DFT results

cubic NaMoIn2F6 (Fm-3m); r2SCAN+rVV10; magnetic moment per atom: 0.30 Bohr magnetons per atom
rhombohedral Ta2Fe3Mn (R-3m); r2SCAN; magnetic moment per atom: 1.26 Bohr magnetons per atom
Co2NiRu5 (I4/mmm); MS0; magnetic moment per atom: 0.42 Bohr magnetons per atom
cubic HfFe5 (F-43m), at 5 GPa; HSE06; magnetic moment per atom: 2.04 Bohr magnetons per atom